DFT results

crystal  system  theory  transition-state interatomic distance of the P–Ge bond made in the reaction [Å]  transition-state interatomic distance of the Si–Cl bond made in the reaction [Å]  TS bond length of the P–Si bond that is cleaved [Å]  TS bond length of the Ge–Cl bond that is cleaved [Å]  lower bound on the TS imaginary frequency [cm-1]
chlorine-covered germanium (001) 2×1 surface  reaction P(SiH3)3(g) + Cl* → P(SiH3)2* + SiH3Cl(g) (exchange with a surface group; the two bonds swap partners) at a surface Ge atom, 2.56 nm² cell  r²SCAN+rVV10  2.34  2.30  2.43  3.43  162